{"compound": "KAlF4", "space_group": "I-4m2", "method": "AM05", "remark": "doubtful: it includes the strain energy of another functional's geometry", "E_form [eV/atom]": -3.2}
{"compound": "TaWN", "space_group": "R-3m", "system": "4 + 4 superlattice", "method": "LDA", "atomic volume [Å³ per atom]": 12}
{"compound": "rutile SnO2", "space_group": "P42/mnm", "method": "WC", "calculated VBM–CBM gap [eV]": 0.6, "expt.": "band gap = 3.6 eV (0 K)"}
{"compound": "Nb2Ta2AsP3", "space_group": "Cm", "system": "1/1 superlattice", "method": "SCAN", "near-Fermi-level density of states (DOS, window half-width ≈ 0.4 eV) [states/eV per atom]": 0.208}
{"compound": "WS2", "system": "two-dimensional structure, two monolayers in the same orientation, sulfur above tungsten", "method": "PET-OMat-S+D3(BJ) (machine-learned potential)", "interlayer binding energy E_b of the two sheets [J m⁻²]": 0.495}
{"compound": "SnHfH4", "space_group": "R-3m", "method": "r²SCAN+SOC", "remark": "doubtful: it includes the strain energy of another functional's geometry", "E_form [eV/atom]": 0.1}
{"compound": "InAlCd2Cu2Mn2", "space_group": "P4mm", "system": "1/1 superlattice", "method": "r2SCAN", "remark": "doubtful: it includes the strain energy of another functional's geometry", "E_form [eV/atom]": 0.0}
{"compound": "GaCuSeS", "space_group": "I212121", "system": "3/3 superlattice", "method": "BLYP", "CBM effective mass [m0]": 0.06}
{"compound": "FeCoPd", "space_group": "P3m1", "method": "PBEsol", "total magnetic moment per atom [μB/atom]": 1.6}
{"compound": "Cd2PCl", "system": "sheet", "method": "r²SCAN+D3(BJ)", "remark": "doubtful", "electron affinity [eV]": 4.3}
{"compound": "Pt", "space_group": "I4/mmm", "method": "PBE", "near-Fermi-level density of states (DOS, window half-width ≈ 0.4 eV) [states/eV per atom]": 1.145}
{"compound": "TaS2", "system": "two-dimensional structure, two monolayers in the same orientation, sulfur above tantalum", "method": "PBE", "near-Fermi-level density of states (DOS, window half-width ≈ 0.2 eV) [states/eV per atom]": 0.734}
{"compound": "TaHfSr2O6", "space_group": "P4/mmm", "system": "1/1 superlattice", "method": "MACE-MPA-0 (machine-learned potential)", "bulk modulus K [GPa]": 165}
{"compound": "NbS2", "system": "sheet, two layers, turned 180°, S over Nb", "method": "PBE+D2", "vacuum work function [eV]": 5.3}
{"compound": "ordered AlAs0.5P0.5", "space_group": "R3m", "system": "1/1 superlattice", "method": "LDA", "harmonic average of the effective mass of holes over crystal directions [m0]": 0.278, "Voigt–Reuss–Hill shear modulus [GPa]": 43.73, "isotropic Young's modulus in the Voigt–Reuss–Hill (VRH) scheme [GPa]": 110.9, "Poisson's ratio (Voigt–Reuss–Hill average)": 0.268, "theoretical Vickers hardness (H_v, empirical model) [GPa]": 6.604, "v_L (polycrystal) [km s⁻¹]": 6.672}
{"compound": "GeSe", "system": "two-dimensional structure, two monolayers stacked with a 180° twist, germanium above germanium", "method": "HSE06@PBE", "remark": "doubtful", "electron affinity [eV]": 4.3}